First-principles data

[ωB97M-V//ωB97X-D3(BJ)] gas-phase dissociation c-C4H7F⁺ → C4H6F (SMILES F[C]1CCC1) + H⁺, parent molecule: fluorocyclobutane (remark: not checked against measurements): D(0 K) = 7.81 eV
[RPBE//r2SCAN+rVV10] fluorinated α-Al2O3(0001), θ(F) = 10.2 nm⁻², reaction Al* + 3 F* + 3 HI(g) → Al vacancy + AlI3(g) + 3 HF(g) at a top Al atom (originally bonded to 3 F and 3 O), after surface restructuring, in a cell of 1.37 nm² (remark: r2SCAN+rVV10 missed its lab check on which materials etch; the starting site has a lower form; the surface has many rebuilt forms, and lower ones may exist): net reaction energy per atom removed = 3.67 eV
[harmonic transition-state theory on r2SCAN+rVV10//rev-vdW-DF2] reaction cyclo[C(CH2CH3)CH2CHCHCHCH]* → PhEt* + H* on Mo(111), PhEt: ethylbenzene (remark: the same calculation in rev-vdW-DF2 missed its lab check on barriers): log10(kf/s⁻¹) at 200 °C = 11.6, log10(kf/s⁻¹) at 300 °C = 11.8, log10(kf/s⁻¹) at 400 °C = 12.0, common logarithm of the rate constant of the back reaction in s⁻¹ per site, at 300 °C and unit coverages = 4.4
[DFT-HSE06] N_O defect in a-In-Ga-O (In/Ga = 3/1), O site originally coordinated by Ga (1.97 Å) and three In (2.12, 2.19 and 2.32 Å) (remark: a learned potential made the glass; not checked against measurements, and a related check on crystals missed; one site in one model): transition level ε(1−/1+) measured from the VBM = 2.05 eV
[ωB97M-V//ωB97X-D3(BJ)] gaseous Si(NEt2)(OMe)2, name: (diethylamido)dimethoxosilicon: cation relaxation energy (E_relaxed − E_neutral geometry) = -1.62 eV, anion energy change on optimisation from the neutral molecule's geometry = -0.89 eV
[a collision-limit estimate on PBE0-D3(BJ)] the gas-phase reaction MoCl4 → MoCl3 + Cl (remark: not checked against measurements): log10 k∞ (s⁻¹), upper bound, 200 °C = -19.7, log10 k∞ (s⁻¹), upper bound, 300 °C = -13.3, log10 k∞ (s⁻¹), upper bound, 400 °C = -8.8
[scalar-relativistic r2SCAN] single gas-phase pair of neutral P and Tl atoms, lowest-energy state found, separate α and β spatial orbitals: ⟨S²⟩ at 0.6 Å = 0.75, ⟨S²⟩ at 0.7 Å = 0.53, ⟨S²⟩ at 0.8 Å = 0.00, ⟨S²⟩ at 0.9 Å = 0.00, ⟨S²⟩ at 1 Å = 0.00, ⟨S²⟩ at 1.1 Å = 0.00
[DFT-PBEsol] elemental silicon, (N_{Si}–V_{Si}) defect complex, at the global minimum of its migration energy profile (remark: the same calculation in r2SCAN missed its lab check): relaxation volume in charge state -1 with the Fermi level at the valence band maximum = -36.8 Å3, ΔV_rel (q = -1, EF = EC) = -33.7 Å3
[rev-vdW-DF2] reaction 3 IrCl(CO)3(g) + 13/6 Si3H8(g) → Ir3Si5(s) + 3/2 SiCl2(g) + 9 CO(g) + 26/3 H2(g) (remark: this method missed its lab check, putting depositions too far uphill): reaction energy without zero-point or thermal corrections = -0.65 eV, ΔG at 200 °C with each gas at 1 bar = -9.28 eV, ΔG at 300 °C with each gas at 1 bar = -10.89 eV, ΔG at 400 °C with each gas at 1 bar = -12.49 eV
[rev-vdW-DF2] the reaction chd* → cyclo[CH2CHCHCHCHCH]* + H* on Si-terminated C49-TiSi2(021) (axes a < c < b), chd: 1,3-cyclohexadiene (remark: not checked against measurements; the surface itself rearranges): reaction energy for separately adsorbed reactants and products = -0.03 eV
[r2SCAN+rVV10] clean Al0.5Ga0.5As(110) surface, reaction PH3(g) → PH2* + H* (dissociative adsorption; PH2 goes to the Ga atom and H to the As atom) at two bonded surface atoms (bare Ga and bare As), 1.36 nm² simulation cell (remark: this method missed its lab check on barriers; one random arrangement of the alloy): Ea (relative to the adsorbed state) = 1.39 eV, transition-state energy relative to the separated reactants = 0.56 eV, backward reaction barrier = 1.10 eV
[r2SCAN+rVV10] GaN (11-20) surface, otherwise clean, reaction NH3(g) + CH3* → NH2* + CH4(g) (exchange with a surface group; the molecule's H atom bonds to the surface group's C atom, and the rest of the molecule stays on the surface) at a surface Ga atom, next to an H-covered N atom, in-plane cell area 1.14 nm² (remark: the saddle covers only part of the step): Bader partial charge of the reacting gallium atom at the transition state = 1.65 e, Bader partial charge of the reacting carbon atom at the transition state = -0.47 e, Bader partial charge of the reacting nitrogen atom at the transition state = -1.21 e, Bader partial charge of the reacting hydrogen atom at the transition state = 0.35 e
[r2SCAN+rVV10] SiMe3(NHSiMe3) adsorbed on bare monoclinic HfO2(-111), coverage 0.76 per nm², reacted: split into SiC3H9 (on O) and SiC3H10N (on Hf), 1 Si-N bond opened (remark: not checked against measurements; other products may be lower): reactive adsorption energy from the gas (negative if exothermic) = -2.40 eV
[harmonic transition-state theory on RPBE//rev-vdW-DF2] the reaction AlH(N(CH3)2)2* → AlH(N(CH3)2)* + N(CH3)2* on Al-terminated θ-CuAl2(001): log10(kf/s⁻¹) at 200 °C = 9.5, log10(kf/s⁻¹) at 300 °C = 10.2, log10(kf/s⁻¹) at 400 °C = 10.7, common logarithm of the rate constant of the back reaction in s⁻¹ per site, at 300 °C and unit coverages = 10.1, log10 of the probability of reaction per surface impingement from the gas at 300 °C = -0.1
[B2GP-PLYP-D3(BJ)//ωB97X-D3(BJ)] the gas-phase dissociative electron attachment e⁻ + RuCl(CO)4 → Ru(CO)4 + Cl⁻ (remark: not checked against measurements): thermochemical threshold Eth(0 K) = -0.91 eV
[HISS + one-dimensional multiphonon theory with HSE06 coupling] alpha-quartz silicon(IV) oxide, Y_{Si}, spin-polarized, total moment 1 μB at charge state 0 and 0 μB at charge state -1 (remark: it has rearranged away from the named sites; one vibration describes it poorly; the carrier changes its orbital on the way; from an extrapolated curve; other routes probably dominate; near or past the s-wave limit, so it only shows fast capture; such values missed their lab check badly, and real capture can be far faster): direct non-radiative multiphonon capture cross-section for holes at 300 K, defect initially in charge state -1 = 1.8e-14 cm²
[r2SCAN+rVV10//rev-vdW-DF2] surface step RhCl* + H* → Rh* + HCl* on a Rh(111) surface (remark: this method puts whole depositions too far uphill; the slab's lower magnetic state isn't used): reaction energy for separately adsorbed reactants and products = 1.70 eV
[DFT-r2SCAN] tungsten silicide in I4/mmm, C11b phase, under uniaxial compressive stress along [001]: ΔV/V0 at a compressive strain of 0.8% = -0.5 %, ΔV/V0 at a compressive strain of 2% = -1.3 %, ΔV/V0 at a compressive strain of 4% = -2.6 %, ΔV/V0 at a compressive strain of 6% = -3.9 %, ΔV/V0 at a compressive strain of 8% = -5.2 %, ΔV/V0 at a compressive strain of 10% = -6.4 %
[DFT-r2SCAN] non-crystalline In–Ga–Zn oxide with [In]:[Ga]:[Zn] = 1:3:2, Ga atom (bonded to 5 O; to 6 O without the defect; 3.85 Å from the defect) at interstitial H (charge -1; as a hydroxyl; nearest metals Zn at 2.4 Å, In at 2.7 Å, Ga at 2.7 Å, Zn at 2.7 Å and In at 2.8 Å) (remark: such values missed their lab check; a learned potential made the glass; metals trap two of the electrons, and in HSE06 such forms are almost never as stable as charge +1; includes a lasting rearrangement of the glass): ⁷¹Ga quadrupole coupling C_Q (eQV_zz/h) = 22.4 MHz, EFG asymmetry parameter η = 0.62
[DFT-r2SCAN] amorphous InGaZnO4 with a low mass density of 5.24 g cm⁻³, O atom (bonded to 1 In and 2 Ga; 3.29 Å from the defect) at an O vacancy (charge +2; the missing O was bonded to 2 Ga and 1 Zn; nearest metals Ga at 2.3 Å, Ga at 2.8 Å, Zn at 3.4 Å and In at 4.0 Å) (remark: not checked against measurements; a learned potential made the glass; without the cell's charged background, about 0.2 eV higher per unit of positive charge; with the core hole its sign may differ): initial-state oxygen 1s core-electron binding energy minus its mean value in the film without defects = 0.48 eV, ΔEB(O 1s, initial state) with respect to the same site in the defect-free cell = 0.53 eV
[r2SCAN+rVV10] TiBr4 adsorbed on Ru(0001)-(2×2)-O with 0.25 ML O in hcp hollows, molecular adsorption, coverage 0.99 nm⁻² (remark: partly dissociated, with a bond stretched by over 18%; at best metastable, as a reacted form is lower in r2SCAN+rVV10; a bond of the surface opens): adsorbate net charge from Bader analysis = 0.02 e, adsorbate-induced work function change = 0.14 eV
[r2SCAN + T-matrix and Boltzmann transport] zinc blende boron monophosphide, C_{P}, net charge -1 per defect, number density 1 x 10^20/cm^3, scattering by free charge carriers excluded (remark: this method missed its lab check on dopants that give free carriers): mode-averaged phonon-defect scattering rate at ν = 1.5 THz = 0.013 ns⁻¹, mode-averaged phonon-defect scattering rate at ν = 2 THz = 0.040 ns⁻¹, mode-averaged phonon-defect scattering rate at ν = 3 THz = 0.19 ns⁻¹, mode-averaged phonon-defect scattering rate at ν = 4 THz = 0.60 ns⁻¹, mode-averaged phonon-defect scattering rate at ν = 6 THz = 3.6 ns⁻¹, mode-averaged phonon-defect scattering rate at ν = 8 THz = 21 ns⁻¹
[LAK + Landauer transport] Si substituting for Al at the Σ3 (112)[1-10] symmetric tilt grain boundary in L12 Al3Sc, with 0.61 solute atoms per square nanometre (remark: the same calculation in r2SCAN missed its lab check on pure metals' clean boundaries; may not be converged): excess specific resistance relative to the clean boundary = -0.010 fΩ m², areal resistance = 1.77 fΩ m², electron reflection coefficient R (mean) = 49.8 %, Landauer conductance per unit cross-sectional area = 0.2818 ×10¹⁵ S/m²
[transition-state theory on r2SCAN+rVV10] H-free amorphous silicon oxycarbide with 9 at.% C (Si42C10O64 model), one HF molecule, in the ring of 9 Si and 9 O forming one cell's limiting constriction, whose centre lies 2.42 Å from the nearest atom of the undistorted network, shortest contact 1.57 Å for H···O (remark: not checked against measurements; the glass is a bond-switching model; for the intact gas, which may also react with the glass; uncertain by an order of magnitude or more; a real film may be far more permeable): log10 of that cell's dilute-gas permeability in mol/(m s Pa) at 200 °C = -13.1, log10 of that cell's dilute-gas permeability in mol/(m s Pa) at 400 °C = -13.6, log10 of that cell's dilute-gas permeability in mol/(m s Pa) at 900 °C = -14.0